Computed values

Task: estimate the r2SCAN+rVV10 result for the (111) surface of Sc6Al2O (space group Fm-3m) (20.2 Å film).
Answer: E_vac − EF 3.95 eV